Calculations on Al4GaP5 (space group I-4) (keeping the Al4GaAs5 lattice) with PBEsol+D3 yield a hole mass (harmonic mean over directions) of 0.276 m_e. Calculations on BaAg2SiS3Se (space group Cmm2) with r²SCAN yield a hole mass (harmonic mean over directions) of 0.510 m_e. Calculations on InSbF6 (space group R-3) (keeping the InAsF6 lattice) with AM05 yield a hole mass (harmonic mean over directions) of 3.690 m_e. With LDA, we obtain for Ca2SnTe3 (space group P-3m1) a hole mass (harmonic mean over directions) of 0.277 m_e. Calculations on CaCdPH (space group P63mc) (+2% biaxial strain in the (0001) plane, other dimensions held) with r2SCAN-L yield a hole mass (harmonic mean over directions) of 0.721 m_e, an energy relative to the unstrained cell of 6.199 meV/atom and a mean in-plane stress, positive in tension of 2.658 GPa. With PBEsol, we obtain for Sn3Si3N8 (space group C2) a hole mass (harmonic mean over directions) of 1.433 m_e. Calculations on a freestanding sheet of InCl3 with HSE06 (remark: doubtful: two programs disagree under PBEsol) yield a hole mass (harmonic mean over directions) of 1.399 m_e. With LDA, we obtain for Kr (space group Im-3m) (remark: doubtful) a hole mass (harmonic mean over directions) of 1.403 m_e. Calculations on C18H16N2O4 (space group P-1) (external pressure of 1.5 GPa) with PBEsol+D3(BJ) (remark: doubtful) yield a hole mass (harmonic mean over directions) of 5.438 m_e. With TASK, we obtain for AuSb3O6 (space group P2/m) (external pressure of 5 GPa) a hole mass (harmonic mean over directions) of 1.925 m_e. With rVV10, we obtain for C16H16N2S4 (space group P-1) (remark: doubtful) a hole mass (harmonic mean over directions) of 6.726 m_e. Calculations on vacancy-ordered double perovskite Cs2PtI6 ((111) biaxial strain, ε = +1.5%) with r²SCAN (remark: doubtful) yield a hole mass (harmonic mean over directions) of 1.015 m_e.